DFT results

| Crystal | System | Method | Remark | Migration energy barrier [eV] |
|---|---|---|---|---|
| cassiterite (tin dioxide) | migration of the Ru interstitial, path: the lowest for long-range travel, charge +2 | r²SCAN | a change of spin could lower the barrier; not checked against measurements | 1.77 |